Q: What does DFT-HSE06 give for SrCa2TeSe2 [Cm]?
A: The Te–neighbour distance averaged over the 6 closest atoms is 3.151 angstrom and the Se–neighbour distance averaged over the 6 closest atoms is 3.080 angstrom.